First-principles data

hcp Ta (P63/mmc); optB88-vdW (remark: without LO-TO splitting); maximum zone-center phonon frequency (no LO-TO splitting): 184 cm-1
ScAgNiGa (P-6m2); PET-OMat-S (machine-learned potential) (remark: without LO-TO splitting); maximum zone-center phonon frequency (no LO-TO splitting): 251 cm-1
trigonal NbWTiC3 (P3m1); MACE-MPA-0 (machine-learned potential) (remark: without LO-TO splitting); maximum zone-center phonon frequency (no LO-TO splitting): 635 cm-1
triclinic C22H19NOSe (P1), at 2 GPa; MACE-MPA-0+D3(BJ) (machine-learned potential) (remark: without LO-TO splitting); maximum zone-center phonon frequency (no LO-TO splitting): 3193 cm-1
PtCo2Ge2 (P4/mbm); MACE-MPA-0 (machine-learned potential) (remark: without LO-TO splitting); maximum zone-center phonon frequency (no LO-TO splitting): 246 cm-1
cubic Co2Rh (Fd-3m); MACE-MPA-0 (machine-learned potential) (remark: without LO-TO splitting); maximum zone-center phonon frequency (no LO-TO splitting): 311 cm-1
Li3GaN2 (Ia-3), -2% biaxial strain in the (110) plane; DFT (PBEsol) (remark: without LO-TO splitting); maximum zone-center phonon frequency (no LO-TO splitting): 769 cm-1
monoclinic Al3Au7 (C2/m); EAM (force field) (remark: doubtful: it relaxed to a cell whose proportions differ from the given one's by over 8%; without LO-TO splitting); maximum zone-center phonon frequency (no LO-TO splitting): 230 cm-1